Task: estimate the PBEsol+SOC result for LuCo [Pm-3m, no. 221] (remark: doubtful: it includes the strain energy of another functional's geometry).
Answer: energy difference ΔE with respect to the Cmcm phase 34.42 meV/atom

Task: estimate the RPA@r²SCAN result for VC [P63/mmc, no. 194] (initially NiAs-type) (remark: doubtful: it includes the strain energy of another functional's geometry).
Answer: energy difference ΔE with respect to the Cmcm phase -279.0 meV/atom

Q: What does rSCAN give for ScSi2 [I4/mmm] (remark: doubtful: it includes the strain energy of another functional's geometry)?
A: The energy difference ΔE with respect to the Cmcm phase is 272.3 meV/atom.

Task: estimate the PET-MAD-S 1.6 (machine-learned potential) result for PbFBr [P4/nmm, no. 129] (remark: doubtful: it includes the strain energy of another functional's geometry).
Answer: energy difference ΔE with respect to the Cmcm phase -60.74 meV/atom